Computed values

GGA-PBEsol predicts that the (001) surface of Ba2P (Fd-3m) (9.8 Å film) has a surface energy σ of 0.3 J m-2.
HISS predicts that the (010) surface of Fe3Si4 (C2/m) (3.6 Å film) (remark: doubtful: it includes the strain energy of another functional's geometry) has a surface energy σ of 1.3 J m-2.
HISS predicts that the (010) surface of orthorhombic Ca1 Sr5 Zn6 (No. 65) (8.0 Å slab) (remark: doubtful: it includes the strain energy of another functional's geometry) has a surface energy σ of 0.6 J m-2.
HSE predicts that the (110) surface of tetragonal Cu1 Ni2 Ru2 (No. 139) (7.4 Å slab) (remark: doubtful: it includes the strain energy of another functional's geometry) has a surface energy σ of 2.5 J m-2.
GGA-PBEsol gives the (110) surface of half-Heusler NiMnSb (No. 216) (6.2 Å slab) a surface energy σ of 1.4 J m-2.
PET-OMAD-S (machine-learned potential) predicts that the (10-10) surface of trigonal Ir1 Pt2 (No. 164) (7.2 Å slab) has a surface energy σ of 2.1 J m-2.
HSEsol predicts that the (100) surface of tetragonal P1 Ru2 Si1 Sr1 (No. 107) (6.2 Å slab) (remark: doubtful: it includes the strain energy of another functional's geometry) has a surface energy σ of 2.0 J m-2.
GGA-PBEsol gives the (101) surface of tetragonal Au2 Nb1 Zn3 (No. 123) (11.1 Å slab) a surface energy σ of 1.4 J m-2.